{"compound": "Zr3Mo", "space_group": "P4/nmm", "method": "LDA", "calculated bandgap [eV]": 0.00}
{"compound": "Pb3Si", "space_group": "Pmma", "method": "r²SCAN+SOC", "E_form [eV atom⁻¹]": 0.30}
{"compound": "Cd6Se3Te2S", "space_group": "P31m", "method": "HISS", "average volume per atom [Å3/atom]": 29.8}
{"compound": "PbZn3S2Se2", "space_group": "Pm", "method": "r2SCAN", "E_form [eV atom⁻¹]": -0.75}
{"compound": "MnNi4", "space_group": "I4/m", "method": "MEAM (force field)", "bulk modulus B0 [GPa]": 184}
{"compound": "LiSi2Sb3", "space_group": "Imm2", "method": "SevenNet-l3i5 (machine-learned potential)", "lowest zone-center optical phonon frequency (negative if imaginary) [cm-1]": 43.42}
{"compound": "TiSe2", "space_group": "P6_3mc", "system": "+1.6% (0001) biaxial strain", "method": "optB88-vdW", "lowest zone-center optical phonon frequency (negative if imaginary) [cm-1]": 28.94}
{"compound": "Sc2PbS4", "space_group": "R-3m", "method": "r²SCAN+D3(BJ)", "remark": "doubtful", "c [Å]": 43.17}